Calculated properties

ordered MnS0.5Se0.5 [R-3m] ((0001) biaxial strain, ε = +1.5%) was studied in PBEsol, where its strain along the (0001) plane normal equals -1.402 %.
Within PBE+D3(BJ), WVS2Te2 [P3m1] ((0001) biaxial strain, ε = +3%) is found to have a strain along the (0001) plane normal of -1.114 %.
Li2NiMn3O8 [R-3m] ((0001) biaxial strain, ε = +0.5%) was studied in PBE (remark: not the ground state), where its strain along the (0001) plane normal equals -0.347 %.
Within PBE, ordered K0.5Rb0.5AlGeO4 [P3] ((0001) biaxial strain, ε = +1%) is found to have a strain along the (0001) plane normal of -0.361 %.
Zn3In2S6 [P3m1] ((0001) biaxial strain, ε = +3.6%) was studied in PBE+D3(BJ), where its strain along the (0001) plane normal equals -3.361 %.
Within PBE, Au4Li [R-3m] ((0001) biaxial strain, ε = -1.5%) is found to have a strain along the (0001) plane normal of 2.370 %.
Within PBE+D3(BJ), HfZrS4 [P-3m1] (-2.4% biaxial strain in the (0001) plane) is found to have a strain along the (0001) plane normal of 0.847 %.
VGe2Sb [R3m] (+2.4% biaxial strain in the (0001) plane) was studied in PBEsol, where its strain along the (0001) plane normal equals -1.631 %.